Calculated properties

monoclinic Ga2PSb (space group No. 12); HSE06 hybrid DFT; volume: 20.1 Å³/atom
AlVO4 (space group Cmcm); r2SCAN meta-GGA; volume: 10.8 Å³/atom
orthorhombic Li3TaSe2Te2 (space group No. 35); HISS; volume: 33.9 Å³/atom
stannite Cu2ZnSiTe4; r2SCAN+D4+SOC; volume: 26.3 Å³/atom
cubic HfAuIn (space group No. 216); LAK; volume: 23.0 Å³/atom
monoclinic TiVS4 (space group No. 10); r2SCAN+D3(BJ); volume: 18.1 Å³/atom
tetragonal Ta5Mn (space group No. 123); r2SCAN meta-GGA; volume: 16.8 Å³/atom
MgSc3Ag2 (space group P4/mmm); TPSS; volume: 20.9 Å³/atom